First-principles data

Q: What does LDA give for an In2S3 monolayer (α-In2Se3 prototype) (uniform polarization reversal at fixed lattice) (remark: not checked against measurements; rough)?
A: The barrier out of a deeper well on the path is 74 meV per 5-atom cell.

Q: What does r2SCAN-D4//ωB97X-D3(BJ) give for the gas-phase dissociative ionization e⁻ + CF3COMe → CF3C(O)CH2⁺ (rearranged) + H + 2 e⁻ (parent molecule: 1,1,1-trifluoroacetone)?
A: The thermodynamic threshold (T = 0 K) is 13.60 eV.

Q: What does transition-state theory on ωB97M-V//r2SCAN+rVV10 give for the reaction Ru(tmm)(CO)3 → Ru(tmm)(CO)2* + CO (Ru(tmm)(CO)3 = tricarbonyl(trimethylenemethane)ruthenium) at a full inhibitor layer of butanethiol (bound by BuSH + OH* → C4H9S* + H2O; 3.3 per nm²) on amorphous HfO2 with 6.7 OH per nm² (1.19 nm² cell, gas at 10 Pa) (remark: not checked against measurements; a structure isn't fully relaxed; from a constrained structure, not a true saddle; one patch of a glass that a learned potential made; the final products' energy is unknown; with estimated vibrations)?
A: The base-10 logarithm of the per-site net rate in s⁻¹ at 150 °C, assuming no competing reactions is -36.8, the base-10 logarithm of the per-site net rate in s⁻¹ at 250 °C, assuming no competing reactions is -29.9 and the base-10 logarithm of the per-site net rate in s⁻¹ at 350 °C, assuming no competing reactions is -25.1.

Task: estimate the r2SCAN+rVV10 result for bis(cyclopentadienyl)dihydridomolybdenum adsorbed on a full inhibitor layer of bis(dimethylamino)dimethylsilane (bound by SiMe2(NMe2)2 → SiC4H12N* + C2H6N*; 1.1 per nm²) on pristine TiN(100) (cell footprint 1.78 nm²) (remark: its electronic state is in doubt).
Answer: minimum H(molecule)–Ti(surface) distance 3.18 angstrom, Mo height of the precursor above the pristine layer's top heavy atom 2.7 angstrom and q_Bader of the adsorbed molecule -0.02 e

Q: What does HSE06 on r2SCAN geometries give for an O atom (bonded to 1 In and 2 Zn; 2.63 Å from the defect) at an O vacancy holding one H (charge -1; as H on metal; the missing O was bonded to 2 In and 1 Zn; nearest metals In at 1.6 Å, In at 1.8 Å, Zn at 2.3 Å, In at 3.2 Å and In at 3.3 Å) in amorphous In-Zn oxide (In:Zn = 1:1) (remark: such values missed their lab check; a learned potential made the glass; the structure isn't a minimum in HSE06; it may ionize in a larger cell; metals trap two of the electrons, and in HSE06 such forms are almost never as stable as charge +1)?
A: The oxygen-17 quadrupolar coupling C_Q is 4.20 MHz.

Task: estimate the B2GP-PLYP-D3(BJ)//ωB97X-D3(BJ) result for the gas-phase dissociative electron attachment e⁻ + CClBr2 → CClBr⁻ + Br (remark: not checked against measurements).
Answer: thermodynamic threshold (T = 0 K) 0.51 eV

Q: What does ωB97X-D3(BJ) give for gaseous Ru(EtCp)Me(CO) (name: carbonyl(ethylcyclopentadienyl)(methyl)ruthenium)?
A: The Hirshfeld charge q(Ru) is 0.33 e, the stockholder (Hirshfeld) charge on the ethylcyclopentadienyl ligand is -0.02 e, the charge on the methyl ligand from Hirshfeld population analysis is -0.20 e and the Hirshfeld charge of the carbonyl ligand is -0.10 e.

Q: What does HSE give for Hf-site Fe in hafnium zirconium oxide HfZrO4 (space group Pc) (polar orthorhombic phase, Hf and Zr in alternate (001) planes, charge -1, spin 5/2, about C1 symmetry, nucleus: O with 1 Fe at 2.01 Å and 2 Zr at 2.02 to 2.15 Å, 2.01 Å from the atom with the most spin)?
A: The p-orbital spin population in the atom's PAW sphere is 0.101 electrons.

Q: What does RPBE//rev-vdW-DF2 give for an adlayer of SiF on Si-terminated HfSi(210) (axes b < c < a) (1.07 nm² cell) (remark: not checked against measurements)?
A: The coverage-dependent average formation energy per adsorbate, θ = 3.7 nm⁻², relative to HF, SiH4 and H2 in the gas phase is -1.05 eV, the coverage-dependent average formation energy per adsorbate, θ = 7.5 nm⁻², relative to HF, SiH4 and H2 in the gas phase is -1.00 eV, the coverage-dependent average formation energy per adsorbate, θ = 9.4 nm⁻², relative to HF, SiH4 and H2 in the gas phase is -0.92 eV, the coverage-dependent average formation energy per adsorbate, θ = 11.2 nm⁻², relative to HF, SiH4 and H2 in the gas phase is -0.83 eV, the coverage-dependent average formation energy per adsorbate, θ = 12.2 nm⁻², relative to HF, SiH4 and H2 in the gas phase is -0.76 eV and the coverage-dependent average formation energy per adsorbate, θ = 13.1 nm⁻², relative to HF, SiH4 and H2 in the gas phase is -0.66 eV.

Task: estimate the PBEsol ΔSCF on r2SCAN+rVV10 geometries result for a Cl atom (in BCl2; bonded to B; one of 2 alike) of reacted BCl3 (split into CH3BCl2 (with CH3 from the slab, with no bond to the surface) and Cl (on Si)) on amorphous SiO2 with a surface Si-CH3 density of 4.1 nm⁻² (adsorbed at an areal density of 0.69/nm²) (remark: not checked against measurements; one small patch, and a learned potential made the glass; other products may be lower).
Answer: EB(Cl 2p3/2) − EB(Cl 2p3/2, Cl bonded to B in BCl3 gas) -1.51 eV

Task: estimate the HSE06 on r2SCAN geometries result for an O atom (bonded to 1 In, 1 Ga and 1 Zn; 3.69 Å from the defect) at interstitial H (charge -1; as H on metal; nearest metals In at 1.8 Å, In at 2.9 Å, Zn at 3.3 Å, In at 3.4 Å and Zn at 3.5 Å) in a-InGaZnO4 at a low density of 5.24 g/cm³ (remark: such values missed their lab check; a learned potential made the glass; usually not the lowest form at this charge).
Answer: oxygen-17 quadrupolar coupling C_Q 4.65 MHz

Q: What does HISS give for V_O with 2 N substituting for 2 adjacent O, near the amorphous SiO2/amorphous InGaZnO4 interface (at a depth of 0.8 Å in amorphous InGaZnO4 from interface 1) (remark: one site in one model; a lower structure may be missing; includes a wider rearrangement of the stack; an unsure charge correction; not checked against measurements)?
A: The passivation reaction energy (negative if exothermic) exchanging atoms with N2 molecules and O2 molecules, Fermi level at mid-gap of amorphous InGaZnO4 is 7.81 eV.

Q: What does RPBE//rev-vdW-DF2 give for Ru(acac)2(ad) + H(ad) → Ru(acac)(ad) + acacH(ad) on the (10-11) face of ruthenium (Hacac: acetylacetone (enol), acac: acetylacetonate) (remark: only an estimate, as no saddle converged)?
A: The ΔE‡ from the separately adsorbed reactants is 1.65 eV.

Task: estimate the r2SCAN-D4//ωB97X-D3(BJ) result for the entrance-channel complex for MoO2Br2(g) + SiH3OH(g) → MoO(OSiH3)(OH)Br2(g) (singlet; second reactant: a molecular model of a lone silanol, in its smallest model; surface modeled: silica) (remark: not checked against measurements).
Answer: 298 K enthalpy referenced to the isolated reactants -27.2 kJ/mol

Task: estimate the r2SCAN + spin-orbit coupling result for the calcium rhodium germanide CaRh2Ge2 (space group I4/mmm) (remark: not checked against measurements).
Answer: ρ₀λ product along a (constant mean free path approximation) 21.6 ×10⁻¹⁶ Ω m², resistivity–mean free path product for transport along c, constant-λ approximation 14.4 ×10⁻¹⁶ Ω m² and directionally averaged resistivity–mean free path product, constant-λ approximation 18.5 ×10⁻¹⁶ Ω m²

Q: What does ωB97M-V/SMD//B3LYP-D4 give for the aqueous cleavage of the B-O bond of [B(OH)F2-OSiH3]⁻ (a cluster model of borosilicate glass) by water (helped by H3PO4) (dissociative route in 1 M etchant with 3 extra explicit solvent waters) (remark: this method missed its lab check)?
A: The ΔE_elec of the reactant complex vs. separated reactants is -56.9 kJ/mol, the electronic energy of the first transition state relative to the separated reactants (B-O breaks and H transfer) is 6.0 kJ/mol, the electronic energy of the intermediate relative to the separated reactants (with the bond broken and nothing in its place) is 4.0 kJ/mol and the Eel(product complex) − Eel(separated reactants) is -48.6 kJ/mol.